First-principles data

Formula, System, Method, Transition-state interatomic distance of the Mo–Cl bond broken in the reaction [Å], Lower limit of the transition-state imaginary frequency [1/cm]
bare Co(0001), "reaction MoCl4* → MoCl3* + Cl* (further dissociation; following MoCl5 → MoCl4* + Cl*; the grafted Mo is bonded to seven Co of the surface), 0.84 nm² cell", r2SCAN+rVV10, 3.30, 27